Simulation summary

Within r²SCAN, Rh$_{4}$La$_{2}$GeP$_{3}$ (P$\bar{4}$m2) is found to have a magnitude of C$_{Q}$(Ge) of 50.9 MHz and a highest zero-field quadrupole resonance frequency of the Ge nuclei of 8.48 MHz. Within r²SCAN, CsKB$_{2}$F$_{8}$ (R$\bar{3}$m) is found to have a magnitude of C$_{Q}$(K) of 2.33 MHz, a highest zero-field quadrupole resonance frequency of the K nuclei of 1.17 MHz, an EFG V$_{zz}$ (B) of -0.077 ×10²¹ V/m², a quadrupole asymmetry parameter for boron of 0.00, a magnitude of C$_{Q}$(B) of 0.075 MHz and a highest zero-field quadrupole resonance frequency of the B nuclei of 0.038 MHz. InLa$_{2}$NaSe$_{4}$ (P2/m) was studied in r2SCAN+rVV10, where its magnitude of C$_{Q}$(In) equals 16.0 MHz and its highest zero-field quadrupole resonance frequency of the In nuclei equals 2.62 MHz. Within r²SCAN, Ni$_{9}$Hf$_{2}$Ge (P4/mmm) is found to have a magnitude of C$_{Q}$(Ge) of 1.83 MHz and a highest zero-field quadrupole resonance frequency of the Ge nuclei of 0.304 MHz. MnNiAsO$_{6}$ (P$\bar{3}$1c) was studied in r2SCAN+U, where its magnitude of C$_{Q}$(Mn) equals 12.0 MHz, its highest zero-field quadrupole resonance frequency of the Mn nuclei equals 3.59 MHz, its EFG V$_{zz}$ (As) equals 1.99 ×10²¹ V/m², its quadrupole asymmetry parameter for arsenic equals 0.00, its magnitude of C$_{Q}$(As) equals 15.0 MHz and its highest zero-field quadrupole resonance frequency of the As nuclei equals 7.48 MHz. Within r²SCAN, InSc$_{2}$N (Cmcm) is found to have a magnitude of C$_{Q}$(N) of 0.100 MHz and a highest zero-field quadrupole resonance frequency of the N nuclei of 0.079 MHz. Within r²SCAN, NaCmTiO4 (P4/nmm) is found to have a magnitude of C$_{Q}$(Ti) of 14.0 MHz and a highest zero-field quadrupole resonance frequency of the Ti nuclei of 3.00 MHz. ZnAgMg$_{2}$Ba (I4mm) was studied in r²SCAN, where its magnitude of C$_{Q}$(Mg) equals 0.667 MHz, its highest zero-field quadrupole resonance frequency of the Mg nuclei equals 0.189 MHz, its EFG V$_{zz}$ (Ag) equals -6.56 ×10²¹ V/m², its quadrupole asymmetry parameter for silver equals 0.00, its EFG V$_{zz}$ (Zn) equals -2.22 ×10²¹ V/m² and its quadrupole asymmetry parameter for zinc equals 0.00. Ga$_{2}$Cu$_{2}$LaCa (P$\bar{3}$m1) was studied in r²SCAN, where its magnitude of C$_{Q}$(La) equals 22.4 MHz, its highest zero-field quadrupole resonance frequency of the La nuclei equals 4.80 MHz, its EFG V$_{zz}$ (Cu) equals 4.47 ×10²¹ V/m², its quadrupole asymmetry parameter for copper equals 0.00, its magnitude of C$_{Q}$(Cu) equals 23.8 MHz and its highest zero-field quadrupole resonance frequency of the Cu nuclei equals 11.9 MHz. Cs2CaZn3F12 (R-3m) was studied in r²SCAN, where its magnitude of C$_{Q}$(Ca) equals 2.89 MHz, its highest zero-field quadrupole resonance frequency of the Ca nuclei equals 0.619 MHz, its EFG V$_{zz}$ (Zn) equals -0.93 ×10²¹ V/m², its quadrupole asymmetry parameter for zinc equals 0.38, its magnitude of C$_{Q}$(Zn) equals 2.73 MHz and its highest zero-field quadrupole resonance frequency of the Zn nuclei equals 0.798 MHz. Ca$_{6}$SrBa$_{12}$ (R$\bar{3}$) was studied in r²SCAN, where its magnitude of C$_{Q}$(Ca) equals 0.624 MHz and its highest zero-field quadrupole resonance frequency of the Ca nuclei equals 0.133 MHz. Within r²SCAN, AuZrHf (P4/mmm) is found to have a magnitude of C$_{Q}$(Zr) of 0.394 MHz and a highest zero-field quadrupole resonance frequency of the Zr nuclei of 0.118 MHz. Within r²SCAN, Pa$_{2}$ScNiS$_{5}$ (Cmc2$_{1}$) is found to have a magnitude of C$_{Q}$(Sc) of 4.43 MHz and a highest zero-field quadrupole resonance frequency of the Sc nuclei of 0.900 MHz. Au$_{2}$LaCaSb$_{2}$ (P6$_{3}$/mmc) was studied in r2SCAN+rVV10, where its magnitude of C$_{Q}$(La) equals 23.5 MHz, its highest zero-field quadrupole resonance frequency of the La nuclei equals 5.03 MHz, its EFG V$_{zz}$ (Sb) equals -16.7 ×10²¹ V/m², its quadrupole asymmetry parameter for antimony equals 0.00, its magnitude of C$_{Q}$(Sb) equals 219 MHz and its highest zero-field quadrupole resonance frequency of the Sb nuclei equals 65.8 MHz. Cu$_{2}$CoZr$_{3}$ (Cmmm) was studied in r²SCAN, where its magnitude of C$_{Q}$(Cu) equals 0.807 MHz and its highest zero-field quadrupole resonance frequency of the Cu nuclei equals 0.429 MHz. Within r²SCAN, ZnCu$_{3}$Zr$_{4}$ (P4/mmm) is found to have a magnitude of C$_{Q}$(Zn) of 1.86 MHz and a highest zero-field quadrupole resonance frequency of the Zn nuclei of 0.559 MHz. AlIr$_{2}$La$_{2}$ (Immm) was studied in r²SCAN, where its magnitude of C$_{Q}$(Al) equals 14.3 MHz and its highest zero-field quadrupole resonance frequency of the Al nuclei equals 4.15 MHz. Ti2Ir3In (P4/mmm) was studied in r²SCAN, where its magnitude of C$_{Q}$(In) equals 72.1 MHz and its highest zero-field quadrupole resonance frequency of the In nuclei equals 12.0 MHz. NiCoTi$_{4}$As$_{2}$ (Pm) was studied in r²SCAN, where its magnitude of C$_{Q}$(Ni) equals 10.0 MHz and its highest zero-field quadrupole resonance frequency of the Ni nuclei equals 5.27 MHz. Bi$_{2}$MgSr (I4/mmm) was studied in r2SCAN+rVV10, where its magnitude of C$_{Q}$(Mg) equals 0.348 MHz and its highest zero-field quadrupole resonance frequency of the Mg nuclei equals 0.104 MHz. Within r²SCAN, ZnNi$_{9}$Co$_{2}$ (P4/mmm) is found to have a magnitude of C$_{Q}$(Zn) of 0.696 MHz and a highest zero-field quadrupole resonance frequency of the Zn nuclei of 0.209 MHz. Within r²SCAN, Nb2PdGa3 (P63/mmc) is found to have a magnitude of C$_{Q}$(Pd) of 72.1 MHz, a highest zero-field quadrupole resonance frequency of the Pd nuclei of 21.6 MHz, an EFG V$_{zz}$ (Ga) of -5.21 ×10²¹ V/m², a quadrupole asymmetry parameter for gallium of 0.84, a magnitude of C$_{Q}$(Ga) of 21.5 MHz and a highest zero-field quadrupole resonance frequency of the Ga nuclei of 12.0 MHz. d-type CuKF$_{3}$ was studied in r2SCAN+U, where its magnitude of C$_{Q}$(Cu) equals 116 MHz and its highest zero-field quadrupole resonance frequency of the Cu nuclei equals 61.1 MHz. Within r²SCAN, CoCrGe (Pnma) is found to have a magnitude of C$_{Q}$(Co) of 19.6 MHz, a highest zero-field quadrupole resonance frequency of the Co nuclei of 4.18 MHz, an EFG V$_{zz}$ (Ge) of 5.49 ×10²¹ V/m², a quadrupole asymmetry parameter for germanium of 0.20, a magnitude of C$_{Q}$(Ge) of 26.0 MHz and a highest zero-field quadrupole resonance frequency of the Ge nuclei of 4.32 MHz. Zr$_{2}$Gd$_{2}$O$_{7}$ pyrochlore was studied in r²SCAN, where its magnitude of C$_{Q}$(Zr) equals 66.2 MHz and its highest zero-field quadrupole resonance frequency of the Zr nuclei equals 19.9 MHz. SrAg4Ge2 (Cmmm) was studied in r²SCAN, where its magnitude of C$_{Q}$(Ge) equals 37.1 MHz and its highest zero-field quadrupole resonance frequency of the Ge nuclei equals 6.19 MHz. Ga$_{8}$Ni$_{4}$Sc (I4/mmm) was studied in r²SCAN, where its magnitude of C$_{Q}$(Ni) equals 10.7 MHz and its highest zero-field quadrupole resonance frequency of the Ni nuclei equals 5.38 MHz. AlInPt$_{4}$Sc$_{2}$ (P$\bar{3}$m1) was studied in r²SCAN, where its magnitude of C$_{Q}$(In) equals 288 MHz, its highest zero-field quadrupole resonance frequency of the In nuclei equals 48.0 MHz, its EFG V$_{zz}$ (Al) equals 3.55 ×10²¹ V/m², its quadrupole asymmetry parameter for aluminum equals 0.00, its magnitude of C$_{Q}$(Al) equals 12.6 MHz and its highest zero-field quadrupole resonance frequency of the Al nuclei equals 3.78 MHz. Ni$_{2}$BaSb$_{2}$ (C2/m) was studied in r²SCAN, where its magnitude of C$_{Q}$(Ni) equals 6.04 MHz, its highest zero-field quadrupole resonance frequency of the Ni nuclei equals 3.33 MHz, its EFG V$_{zz}$ (Sb) equals 22.3 ×10²¹ V/m², its quadrupole asymmetry parameter for antimony equals 0.33, its magnitude of C$_{Q}$(Sb) equals 293 MHz and its highest zero-field quadrupole resonance frequency of the Sb nuclei equals 86.2 MHz. Within r2SCAN+rVV10, InBiSe$_{2}$ (R3m) is found to have a magnitude of C$_{Q}$(In) of 65.7 MHz and a highest zero-field quadrupole resonance frequency of the In nuclei of 10.9 MHz. Within r²SCAN, CuTi$_{4}$Zr (P4/mmm) is found to have a magnitude of C$_{Q}$(Cu) of 23.0 MHz and a highest zero-field quadrupole resonance frequency of the Cu nuclei of 11.5 MHz. Within r2SCAN+rVV10, Sc$_{2}$LaTe$_{4}$ (Cmcm) is found to have a magnitude of C$_{Q}$(Sc) of 4.08 MHz and a highest zero-field quadrupole resonance frequency of the Sc nuclei of 0.874 MHz.